First-principles data

At the r2SCAN level, the lithium beryllium antimonide LiBeSb (#186) shows a B$_{0}$ of 58 GPa. According to r2SCAN, intermetallic Mo$_{2}$Pt (#12) has a 400–700 nm absorption cross section per volume of a sphere in water in the small-particle limit of 8.2 μm²/μm³ and a 700–1350 nm absorption cross section per volume of a sphere in water in the small-particle limit of 2.8 μm²/μm³. At the r2SCAN level, intermetallic Sc$_{12}$MgCo$_{6}$ (#204) shows a saturation magnetization of 0.011 T and a spin polarization P at the Fermi energy of 5 %. According to HSE06, Li4CoRuO6 (C2) has a calculated minimum direct band gap of 2.82 eV. At the r2SCAN+rVV10 level, the rubidium thallium sulfide Rb$_{2}$TlS$_{2}$ (#36) shows an E$_{f}$ of -0.94 eV atom⁻¹. According to r2SCAN, the rubidium silver fluoride Rb$_{3}$Ag$_{2}$F$_{9}$ (#164) has a total magnetic moment per atom of 0.00 Bohr magnetons per atom. At the r2SCAN level, the scandium copper sulfide Sc$_{4}$CuS$_{2}$ (#63) shows an average Bader volume of Sc of 13.2 Å3, an average Bader volume of Cu of 31.8 Å3 and an average Bader volume of S of 24.6 Å3. At the r2SCAN level, intermetallic LaPtCuSn$_{2}$ (#119) shows a 400–700 nm absorption cross section per volume of a sphere in water in the small-particle limit of 18 μm²/μm³ and a 700–1350 nm absorption cross section per volume of a sphere in water in the small-particle limit of 8.3 μm²/μm³.